According to PBEsol, Nb$_4$AlC$_2$ (P6$_3$/mmc) has a bulk modulus B of 207 GPa. At the r²SCAN level, ErMnAl (Imma) shows a bulk modulus B of 73 GPa. According to r²SCAN, ScPd$_5$Al$_2$ (I4/mmm) has a bulk modulus B of 162 GPa. At the r²SCAN level, PdSe (P4$_2$/m) shows a bulk modulus B of 103 GPa.